When Ca2Zn5In in Cmcm is calculated with r2SCAN meta-GGA, the elastic constant (C11) is 99.2 GPa, the elastic constant (C12) is 24.6 GPa, the elastic constant (C13) is 40.9 GPa, the elastic constant (C22) is 103 GPa, the elastic constant (C23) is 34.0 GPa and the elastic constant (C33) is 100 GPa. We ran r2SCAN meta-GGA on tetragonal Au4Ba2GaGe3 in P-4m2, no. 115 and found that its elastic constant (C11) is 119 GPa, its elastic constant (C12) is 39.0 GPa, its elastic constant (C13) is 60.5 GPa, its elastic constant (C33) is 107 GPa, its elastic constant (C44) is 39.3 GPa and its elastic constant (C66) is 22.1 GPa. We ran r2SCAN meta-GGA on monoclinic MoNb3V in C2/m, no. 12 and found that its elastic constant (C44) is 58.2 GPa, its elastic constant (C55) is 76.3 GPa, its elastic constant (C66) is 63.6 GPa, its elastic constant (C15) is 13.2 GPa, its elastic constant (C25) is -22.5 GPa and its elastic constant (C35) is 6.3 GPa. We ran r2SCAN meta-GGA on rhombohedral InSScSe in R3m, no. 160 and found that its elastic constant (C11) is 78.9 GPa, its elastic constant (C12) is 20.6 GPa, its elastic constant (C13) is 10.0 GPa, its elastic constant (C33) is 51.5 GPa, its elastic constant (C44) is 11.9 GPa and its elastic constant (C14) is -1.0 GPa. When tetragonal Ag2CuSe4Si in I-4, no. 82 is calculated with r2SCAN meta-GGA, the elastic constant (C16) is -1.6 GPa. We ran r2SCAN meta-GGA on Ba2GeO4 in Pna21 and found that its elastic constant (C11) is 147 GPa, its elastic constant (C12) is 43.7 GPa, its elastic constant (C13) is 45.3 GPa, its elastic constant (C22) is 83.0 GPa, its elastic constant (C23) is 44.8 GPa and its elastic constant (C33) is 116 GPa. When rhombohedral Pt4Ru in R-3m, no. 166 is calculated with r2SCAN meta-GGA, the elastic constant (C11) is 425 GPa, the elastic constant (C12) is 233 GPa, the elastic constant (C13) is 200 GPa, the elastic constant (C33) is 428 GPa, the elastic constant (C44) is 67.0 GPa and the elastic constant (C14) is -18.3 GPa. When monoclinic MnO8P2Pb in C2/m, no. 12 is calculated with r²SCAN+U, the elastic constant (C44) is 54.7 GPa, the elastic constant (C55) is 44.4 GPa, the elastic constant (C66) is 60.2 GPa, the elastic constant (C15) is -21.7 GPa, the elastic constant (C25) is -21.4 GPa and the elastic constant (C35) is -15.4 GPa. When Sr2Pt3AgGa4 in P-4m2 is calculated with r2SCAN meta-GGA, the elastic constant (C11) is 132 GPa, the elastic constant (C12) is 62.0 GPa, the elastic constant (C13) is 90.6 GPa, the elastic constant (C33) is 123 GPa, the elastic constant (C44) is 32.4 GPa and the elastic constant (C66) is 12.4 GPa. We ran r²SCAN+rVV10 on orthorhombic AsCdPSr2 in Cmc2_1, no. 36 and found that its elastic constant (C44) is 25.1 GPa, its elastic constant (C55) is 37.6 GPa and its elastic constant (C66) is 37.2 GPa. We ran r²SCAN+U on NiW3(PO4)6 in P1 and found that its elastic constant (C24) is -4.4 GPa, its elastic constant (C25) is -12.2 GPa, its elastic constant (C26) is -4.3 GPa, its elastic constant (C34) is 4.9 GPa, its elastic constant (C35) is -2.7 GPa and its elastic constant (C36) is -0.7 GPa. When tetragonal In2Mg2Pd in I4/mmm, no. 139 is calculated with r2SCAN meta-GGA (remark: elastically unstable), the elastic constant (C11) is 77.9 GPa, the elastic constant (C12) is 46.0 GPa, the elastic constant (C13) is 46.1 GPa, the elastic constant (C33) is 65.3 GPa, the elastic constant (C44) is -71.3 GPa and the elastic constant (C66) is 27.2 GPa.